- Ti2Be17 (#166), (0001) surface plane: r²SCAN+rVV10 surface energy 2.71 J/m2
- BaPd2Bi2 (#11), (012) surface plane: r²SCAN+rVV10 (remark: perhaps lowered by a distortion) surface energy 0.86 J/m2
- LuZr2Pt3Sn2Bi (#44), (001) surface plane: r2SCAN meta-GGA (remark: may be polar) surface energy 1.66 J/m2
- ZrInAl2 (#123), (101) surface plane: r2SCAN meta-GGA surface energy 1.03 J/m2
- Ba2SrSi4 (#136), (110) surface plane: r2SCAN meta-GGA surface energy 0.65 J/m2
- Zr15Ag2Hg2Sb (#84), (121) surface plane: r²SCAN+rVV10 surface energy 2.07 J/m2
- HgAl4 (R-3m), (0001) surface: r2SCAN meta-GGA surface energy 0.20 J/m2
- Hf2InN (#194), (10-10) surface plane: r2SCAN meta-GGA surface energy 1.52 J/m2
- Li3ScAl2C3 (Imm2), (100) surface: r2SCAN meta-GGA surface energy 1.13 J/m2
- Ti5Os8Sn3 (#221), (210) surface plane: r²SCAN+rVV10 surface energy 3.19 J/m2
- Hf6Pd16Si7 (#225), (111) surface plane: r2SCAN meta-GGA surface energy 1.85 J/m2
- Tc3Sb3As4 (#229), (321) surface plane: r²SCAN+rVV10 surface energy 1.11 J/m2